Computed values

Compound	Space group	Case	Method	Result
Ba2GaTaO6	P-3m1, No. 164	-	r²SCAN	ΔH_f -3.00 eV per atom
PdSiO3	R-3, No. 148	-	r²SCAN	ΔH_f -1.92 eV per atom
wurtzite carborundum	-	-	derived from a search for surface states (r²SCAN)	surface-to-bulk band gap ratio (semilocal DFT) 69 %
Mg3Mo4N8	P63/mmc, No. 194	(10-12) facet	r²SCAN	work function φ 4.47 eV